Simulation summary

1. Σ19 (116)[1-10] symmetric tilt grain boundary in fcc Cu: r²SCAN + Landauer transport (remark: this method missed its lab check; may include another fault beside the boundary; a lower structure may exist; may depend on the cell's size) specific resistance (resistance × area) 0.134 fΩ m², mean electron reflection probability 13.2 %, Landauer conductance per unit area 0.9786 ×10¹⁵ S/m²
2. the Σ27 (552)[1-10] symmetric tilt grain boundary in fcc Ir: PBEsol + SOC + Landauer transport (remark: the same calculation in r2SCAN missed its lab check) specific resistance (resistance × area) 0.689 fΩ m², mean electron reflection probability 56.5 %, Landauer conductance per unit area 0.8210 ×10¹⁵ S/m²
3. IrAl (CsCl type) (1 0 0) APB, Ir-rich, displacement vector 1/2[1 -1 1]: LAK + Landauer transport (remark: the same calculation in r2SCAN missed its lab check on pure metals' clean boundaries) specific resistance (resistance × area) 17.8 fΩ m², mean electron reflection probability 83.9 %, Landauer conductance per unit area 0.04715 ×10¹⁵ S/m²
4. Σ33 (441)[1-10] symmetric tilt grain boundary in fcc Al: PBEsol + Landauer transport (remark: the same calculation in r2SCAN missed its lab check) specific resistance (resistance × area) 0.303 fΩ m², mean electron reflection probability 30.6 %, Landauer conductance per unit area 1.010 ×10¹⁵ S/m²
5. Σ21 (541)[-111] symmetric tilt grain boundary in bcc W: LAK + Landauer transport (remark: the same calculation in r2SCAN missed its lab check) specific resistance (resistance × area) 1.61 fΩ m², mean electron reflection probability 53.5 %, Landauer conductance per unit area 0.3317 ×10¹⁵ S/m²
6. bcc Mo(110) / 4 atomic planes of CsCl-type RuAl(110) / bcc Mo(110) junction, layers bottom-up, 4:2:4 surface cells, max. strain 2.8%, close-packed directions parallel: LAK + Landauer transport (remark: the same calculation in r2SCAN missed its lab check on sharp joins of pure metals; an idealized interface) specific resistance (resistance × area) 6.19 fΩ m², mean electron reflection probability 88.1 %, Landauer conductance per unit area 0.1423 ×10¹⁵ S/m²
7. the Σ61 (650)[001] symmetric tilt grain boundary in fcc Rh: PBEsol + Landauer transport (remark: the same calculation in r2SCAN missed its lab check; a lower structure may exist; may depend on the cell's size) specific resistance (resistance × area) 0.184 fΩ m², mean electron reflection probability 29.8 %, Landauer conductance per unit area 1.623 ×10¹⁵ S/m²